Calculated properties

Crystal  Case  Functional  Remark  Result
interstitial-type O defect near the boundary of non-crystalline Al2O3 on non-crystalline SiO2  amorphous Al2O3 layer, 5.5 Å away from interface 2, bonded to 1 oxygen when the charge is +2 and to 2 aluminum when it is -2, Fermi level at the top of the valence band of amorphous Al2O3, with respect to O2 molecules  HISS  one site in one model; includes a wider rearrangement of the stack; not converged with the cell's size; not checked against measurements  formation energy (charge +1) -2.00 eV; formation energy (charge 0) 0.23 eV
cyclo[CH(SiI2)CHCHCHCH] adsorbed on Mo/Si-terminated tetragonal MoSi2(110)  -  optB88-vdW//rev-vdW-DF2  the same calculation in rev-vdW-DF2 missed its lab check; some starts fell apart, so it may be short-lived  formation energy (against HI(g), SiH4(g), CH4(g) and H2(g)) 1.16 eV
SiF adsorbed on Ir(100)  -  RPBE//rev-vdW-DF2  the same calculation in rev-vdW-DF2 missed its lab check  formation energy (against HF(g), SiH4(g) and H2(g)) -3.66 eV
V_Ge center in the near-interface region of SiO2-on-Si0.75Ge0.25(110) with Si0.75Ge0.25 strained in plane to Si  2.9 Å inside the Si0.75Ge0.25 at interface 1, a site bonded to 1 Ge and 3 Si, Fermi level at Si0.75Ge0.25 VBM, with Ge as reservoir  HISS  one site in one model; not checked against measurements  formation energy (charge -1) 4.76 eV; formation energy (charge -2) 5.88 eV